Computed values

GGA-PBE run on Ba2SnTiO6 [Amm2], +0.5% uniaxial strain along [001] finished: hole eff. mass (directional harmonic avg.) = 1.095 m_0
GGA-PBEsol run on cubic perovskite PbSnO3 finished: E_form = -1.30 eV atom⁻¹